RPA@r2SCAN predicts that CN (space group F4̄3m, cubic) has an energy per atom referenced to the Pnnm structure of 2107 meV atom⁻¹.
r2SCAN-L gives PdSe₂ (palladium selenide) (space group Fd3̄m, cubic) (remark: doubtful: it includes the strain energy of another functional's geometry) an energy per atom referenced to the Pnnm structure of -20.00 meV atom⁻¹.
WC predicts that WSb₂ (tungsten antimonide) (space group Pa3̄, cubic) (remark: doubtful: it includes the strain energy of another functional's geometry) has an energy per atom referenced to the Pnnm structure of 441.3 meV atom⁻¹.
DFT (LDA) predicts that Co2N (space group Pbcn) (remark: doubtful: it includes the strain energy of another functional's geometry) has an energy per atom referenced to the Pnnm structure of -1.54 meV atom⁻¹.